* Ti5Si3 (space group P63/mcm), Mn5Si3-type structure, in shear on (01-10) along [0001], other stresses relaxed: PBEsol (remark: not checked against measurements) critical engineering shear strain at the stress peak 23.2 %
* SnO2 (space group P42/mnm), rutile-type structure, in shear on (110) along [001], other stresses relaxed: RPBE (remark: not checked against measurements) critical engineering shear strain at the stress peak 28 %
* PtSi (space group Pnma), MnP structure with b < a < c, sheared on the (010) plane in the [001] direction, remaining stresses relaxed to zero: PBEsol (remark: not checked against measurements; in r2SCAN the structure is unstable, or nearly so, even before it's strained; earlier instabilities weren't tested) critical engineering shear strain at the stress peak 16.2 %